Simulation summary

Crystal, Space group, Case, Theory, Remark, ΔE_sub [eV]
cubic BN, -, "oxygen at the nitrogen position, 1 in every 27 substituted", DFT-PBEsol, -, 2.06
GaAl2N3, "R3, #146", "tin at the gallium position (site 1 of 2), 1 in every 8 substituted", DFT (LDA), doubtful: it includes the strain energy of another functional's geometry, 3.47
Mo3InSe3, "P63/m, #176", "bismuth at the indium position, 1 in every 4 substituted", PET-OMat-S (machine-learned potential), -, 1.60
B2AsSb, R3m, "Ge substituting for Sb, 1 in 7", DFT-r2SCAN, doubtful: it includes the strain energy of another functional's geometry, -0.14
wurtzite BeTe, -, "bismuth at the tellurium position, 1 in every 18 substituted", RPBE, doubtful: it includes the strain energy of another functional's geometry, 2.40
MoN, P63/mmc, "Bi substituting for Mo (site 2 of 2), 1 in 16", DFT-PBE, -, 5.27
NbWMo2Se8, "P-6m2, #187", "bismuth at the selenium position (site 4 of 4), 1 in every 24 substituted", rev-vdW-DF2, -, 2.41
CaCN2, "R-3m, #166", "gallium at the carbon position, 1 in every 8 substituted", DFT-r2SCAN, -, 4.51
beta-cristobalite SiO2, "I-42d, #122", "fluorine at the oxygen position, 1 in every 16 substituted", DFT-r2SCAN, doubtful, 4.23
KSrNbPO6, "F-43m, #216", "scandium at the niobium position, 1 in every 4 substituted", DFT-PBEsol, -, -4.57
Ti, "Cmmm, #65", "scandium substitutional (14-fold site), +3% biaxial strain in the (10-10) plane, 1/36 doping", DFT-PBE, -, 0.06
HfZrCN, P3m1, "Ti substituting for Hf, 1 in 9", SevenNet-0 (machine-learned potential), -, 0.45
W4SSe7, "P3m1, #156", "vanadium at the tungsten position (site 3 of 4), 1 in every 12 substituted", PBE+D3(BJ), -, -0.30
LuRu2Si2, "I4/mmm, #139", "indium at the silicon position, 1 in every 10 substituted", r²SCAN+rVV10, -, 2.76
Sn2GeSiO8, "Cmmm, #65", "indium at the germanium position, 1 in every 4 substituted", SevenNet-l3i5 (machine-learned potential), -, 0.81
Zn2SSe, "P63mc, #186", "phosphorus at the sulfur position, 1 in every 8 substituted", DFT-PBE, -, 2.08